DFT results

## orthorhombic MnCoSi₄ (Cmce, no. 64)
r2SCAN with the gap of HSE06, with independent particles results
film k at 365 nm: 2.24
365 nm refractive index (RI) of the film: 3.88

## Ga2BiSb2 (Cmc21)
r2SCAN with the gap of HSE06, with independent particles results
film k at 365 nm: 2.35
365 nm refractive index (RI) of the film: 3.61

## hexagonal V₃MoN₄ (P6̄m2, no. 187)
r2SCAN, with independent particles results
film k at 365 nm: 3.15
365 nm refractive index (RI) of the film: 3.53

## WRe2N (P3m1)
r2SCAN, with independent particles results
film k at 365 nm: 2.79
365 nm refractive index (RI) of the film: 4.37

## cubic TiRe₂Al (Fm3̄m, no. 225)
r2SCAN, with independent particles results
film k at 365 nm: 2.51
365 nm refractive index (RI) of the film: 4.35

## rhombohedral TlPb₂LaSnSe₄S (R3m, no. 160)
r2SCAN with the gap of HSE06, with independent particles results
film k at 365 nm: 2.90
365 nm refractive index (RI) of the film: 3.83

## ScB12 (Fm-3m)
r2SCAN, with independent particles results
film k at 365 nm: 1.85
365 nm refractive index (RI) of the film: 2.91

## hexagonal AgTaTe₂ (P6₃mc, no. 186)
r2SCAN+rVV10, with independent particles results
film k at 365 nm: 1.37
365 nm refractive index (RI) of the film: 3.53

## 3R-MoS2 (R3m)
r2SCAN+rVV10 with the gap of HSE06, with independent particles results
film k at 365 nm: 2.35
365 nm refractive index (RI) of the film: 3.87

## NiPd3O4 (Cmmm)
r2SCAN+U, with independent particles results
film k at 365 nm: 1.52
365 nm refractive index (RI) of the film: 2.57

## tetragonal NaLi₃Ag₂Sb₂ (P4̄m2, no. 115)
r2SCAN with the gap of HSE06, with independent particles results
film k at 365 nm: 2.24
365 nm refractive index (RI) of the film: 4.04

## monoclinic Ba₂YCoO₅ (P2₁/c, no. 14)
r2SCAN+U with the gap of HSE06, with independent particles results
film k at 365 nm: 0.02
365 nm refractive index (RI) of the film: 2.17

## tetragonal Cu₂CdO₄ (I4₁/a, no. 88)
r2SCAN+U with the gap of HSE06, with independent particles results
film k at 365 nm: 1.47
365 nm refractive index (RI) of the film: 3.76

## hexagonal Mg₃BiN (P6₃/mmc, no. 194)
r2SCAN, with independent particles results
film k at 365 nm: 2.61
365 nm refractive index (RI) of the film: 3.42

## orthorhombic TaNb₂VIr₄Ge₄ (Pmm2, no. 25)
r2SCAN with the gap of HSE06, with independent particles results
film k at 365 nm: 2.45
365 nm refractive index (RI) of the film: 4.05

## Nb6SnBi (Pm-3)
r2SCAN, with independent particles results
film k at 365 nm: 3.15
365 nm refractive index (RI) of the film: 2.85

## rhombohedral Zr₄Ni₄GaGe₂As (R3m, no. 160)
r2SCAN with the gap of HSE06, with independent particles results
film k at 365 nm: 2.69
365 nm refractive index (RI) of the film: 3.78

## TiO (P63/mmc)
r2SCAN+U with the gap of HSE06, with independent particles results
film k at 365 nm: 2.01
365 nm refractive index (RI) of the film: 2.30

## Sc2ZrRu3 (P-3m1)
r2SCAN, with independent particles results
film k at 365 nm: 2.55
365 nm refractive index (RI) of the film: 3.79

## trigonal Mo₄Al₃Ge₅ (P3₂12, no. 153)
r2SCAN, with independent particles results
film k at 365 nm: 2.39
365 nm refractive index (RI) of the film: 3.86

## ErScZr2Ru4 (P4/mmm)
r2SCAN, with independent particles results
film k at 365 nm: 2.48
365 nm refractive index (RI) of the film: 3.73

## tetragonal BaLa₂O₂ (I4/mmm, no. 139)
r2SCAN, with independent particles results
film k at 365 nm: 0.72
365 nm refractive index (RI) of the film: 1.32

## rock-salt CrN (Fm-3m)
r2SCAN with the gap of HSE06, with independent particles results
film k at 365 nm: 1.54
365 nm refractive index (RI) of the film: 3.27

## Sr2AuSi3 (Pmma)
r2SCAN, with independent particles results
film k at 365 nm: 2.28
365 nm refractive index (RI) of the film: 2.73